| Compound | Symmetry | System | Method | Remark | Result |
|---|---|---|---|---|---|
| TiTaN2 | P-6m2 | - | LDA (VWN) | - | density of states within about 0.2 eV of the Fermi level 0.439 states/eV per atom; mean Fermi velocity 3.906 10⁵ m/s |
| Cu$_{2}$CoTi | P4mm, #99 | - | DFT-PBEsol | doubtful | density of states within about 0.2 eV of the Fermi level 0.554 states/eV per atom; resistivity times mean free path, ρλ (along c) 44.20 10⁻¹⁶ Ω m² |
| TaMoN2 | Imm2 | - | DFT (LDA) | - | density of states within about 0.2 eV of the Fermi level 0.340 states/eV per atom; mean Fermi velocity 5.095 10⁵ m/s |
| beta-lanthanum | - | (001) plane strained biaxially by +1% | DFT-r2SCAN | - | density of states within about 0.2 eV of the Fermi level 1.833 states/eV per atom; mean Fermi velocity 4.278 10⁵ m/s; Drude plasma energy (mean over directions) 5.397 eV; Drude plasma energy (in the basal plane) 5.402 eV; Drude plasma energy (along c) 5.387 eV; resistivity times mean free path, ρλ (mean over directions) 8.094 10⁻¹⁶ Ω m² |